Within r²SCAN+rVV10, LiSe₂Br₆ (#12) is found to have an E_f of -0.43 eV/atom. Within r2SCAN, the (101) surface of TiW7 (P4/mmm) (ending in TiW over 2 W and, on the other side, ending in 2 W over 2 W and 2 W) is found to have a γ_avg of 3.74 J m⁻² and a tensile surface stress averaged over both faces and all in-plane directions of 1.9 N/m. Zr₂Rh(110) (#140) (a half layer of Zr termination above Zr) was studied in r2SCAN, where its mean of the two principal surface stresses (tension positive) equals 1.1 N/m. Interstitial H in Sr2ZnO3 (Pnma) was studied in r²SCAN with HSE06 band edges, where its (+/-) charge transition level above the VBM equals 3.37 eV and its (+/-) charge transition level below the CBM equals 0.93 eV. A random alloy of CaMo0.75Fe0.25O3 (Pnma) was studied in r²SCAN+U (remark: One of its two starts of the spins gave no result, and may have been far lower, so its energies are only upper limits), where its average first-neighbour Mo–O interatomic distance equals 2.01 Å and its average first-neighbour Fe–O interatomic distance equals 2.04 Å. rhombohedral Ni₃Se₂(101̄1) (NiSe termination above Ni) was studied in r2SCAN, where its E_vac − EF equals 4.59 eV. A disordered solid solution of LaCu₁.₅Pd₀.₅Si₂ (#139) was studied in r2SCAN, where its E_f equals -0.70 eV/atom. Substitutional I on the Te site in ZnTe (in the growth that favours it most) was studied in r²SCAN+rVV10 with HSE06 band edges, where its E_f(q = +1, EF = E_VBM) equals -0.42 eV and its E_f(q = 0, EF = E_VBM) equals 1.89 eV. Within r²SCAN+rVV10 with HSE06 band edges, substitutional Mg on the Al site in Ag₂Al₂Te₃Se (#5) (in the growth that favours it most) is found to have an E_f(q = 0, EF = E_VBM) of 1.37 eV and an E_f(q = -1, EF = E_VBM) of 1.43 eV. Ca₂ScSbO₆(001) (#14) (2 O termination above ScSb, from the bulk band edges) was studied in r2SCAN, where its electron affinity χ equals 1.97 eV. Within r²SCAN with HSE06 band edges, substitutional Ni on the Sb site in CoSbS₃ (#62) (in the growth that favours it most) is found to have a formation energy (EF = Eg/2) of 0.92 eV. Within r2SCAN, Bi₂Al₄O₉(100) (#55) (Bi termination above AlO₂, from the bulk band edges) is found to have an ionisation energy of 5.09 eV.